HfPdNiAl in P-3m1 by HISS -> density of states N(E) averaged over approximately EF ± 0.4 eV 0.377 states/eV per atom
Ca-Zn-Ga compound Ca6ZnGa in I4/mmm, (1 0 0) surface plane, 13.1 Å slab by r²SCAN -> mean NN distance 3.283 Å, height difference between the highest and lowest nuclei in the film 10.72 Å, shortest interatomic contact 3.080 Å
Ag2Ti2HfS6 (silver titanium hafnium sulfide) in P-31m, neutral v_S, cell size N_atoms = 33 by PBEsol -> density of states N(E) averaged over approximately EF ± 0.4 eV 0.514 states/eV per atom
La2Pd3AuSb4 (lanthanum palladium gold antimonide) in P-4m2, neutral Au_La, cell size N_atoms = 30 by r2SCAN+SOC -> density of states N(E) averaged over approximately EF ± 0.4 eV 0.365 states/eV per atom
RhPt4 in R-3m, (10-11) surface, 4.8 Å film by LDA -> WF 5.85 eV
MgCu2In2S5 (magnesium copper indium sulfide) in Cm, (0 1 0) surface plane, 7.9 Å slab by PBEsol -> computed minimum direct energy gap 0.787 eV
Ca-Mg-In compound CaMgIn in P4/nmm, (0 0 1) surface plane, 16.4 Å slab by HSE06 -> computed electronic band gap 0.00 eV
Sc5Se4S in I4/m by r²SCAN -> a 8.586 Å, lattice parameter c 5.400 Å, density 4.778 g/cm3, mean NN distance 2.596 Å, shortest interatomic contact 2.483 Å
Zr5C3N2 in R-3m, neutral N vacancy, 40-atom cell by r²SCAN -> average nearest-neighbor outward relaxation at the defect site 0.051 Å, maximum host-atom displacement Δr_max 0.055 Å
Pt7SnSb2 in I4/mmm, (100) surface, 7.9 Å film by HSE06 (remark: doubtful: it includes the strain energy of another functional's geometry) -> E_surf 1.32 J m-2
Ge (germanium) in P4_2/mnm, (0 0 1) surface plane, 10.0 Å thick hydrogen-passivated film by HSE06 -> ionisation energy 5.38 eV
IrRh5Pt4 in P4/mmm, Ag substituting for Rh (site 2 of 3), 20% Ag by PBEsol -> density of states N(E) averaged over approximately EF ± 0.4 eV 1.284 states/eV per atom